DFT results

CH3OH* dissociation into CH3* and OH* on Ru(0001) by rev-vdW-DF2 (remark: not checked against measurements) => ΔE_rxn (species adsorbed separately) -0.96 eV
the reaction CH2CO* → CHCO* + H* on Mo(110) by optB88-vdW//rev-vdW-DF2 (remark: not checked against measurements) => ΔE_rxn (species adsorbed separately) -0.47 eV